cubic BAs, Re_B center; DD-RSH-CAM; only stable charge: 0.00 e
orthorhombic Sb₂Se₃, O_Se center, 4c site, 3-fold coordinated by antimony, average site–Sb distance 2.76 Å; r2SCAN+rVV10 with HSE06 band edges (remark: a lower state may be missing); only stable charge: 0.00 e
galena (PbS) (Fm3̄m, #225), Ptᵢ center; hybrid DFT (HSE06) (remark: a lower state may be missing; a further charge may be stable; this method missed its lab check); only stable charge: 0.00 e